According to transition-state theory on HSE06-D3(BJ)//r²SCAN+rVV10, the reaction O-H* + SiH3(nBu) → O-SiH2(nBu)* + H2 (SiH3(nBu) = butylsilane) on amorphous SiO<sub>2</sub> with 4.1 OH per 100 Å² of surface (1.45 nm² cell, gas at 10 Pa) (remark: r2SCAN+rVV10 missed its lab check on sticking probabilities; one patch of a glass that a learned potential made; the slab has a lower form) has an Arrhenius activation energy E<sub>a</sub> with the adsorbed state as initial state, T = 250 °C of 1.46 eV, a log10 k<sub>fwd</sub> (k<sub>fwd</sub> in s⁻¹, adsorbed reactant) at 250 °C of -2.9, a log10 of the back-reaction rate constant in s⁻¹ at 250 °C of -12.0 and a log10 γ (γ = reaction probability per collision) at 250 °C of -13.2.